Computed values

PbTe2F10 (P-4m2) by r²SCAN+rVV10 -> energy barrier for interlayer sliding 23.17 meV/Å², interlayer slip barrier (harder-to-shear interface if there are two) 23.17 meV/Å²
HgCdGeTe4 (I-4) by DFT-HSE06 -> calculated direct gap Eg^dir 0.91 eV
Cs2ZrS2Cl2 (I4/mmm) by DFT-r2SCAN -> electronic dielectric constant 4.79, frequency of the lowest-lying optical mode -43 cm⁻¹, highest Γ-point phonon frequency including LO–TO splitting 369 cm⁻¹, highest principal index of refraction 2.38, largest principal Born effective charge of Zr 9.10 e
Li2AlGe (F-43m) by DFT-r2SCAN -> formation energy -0.12 eV/atom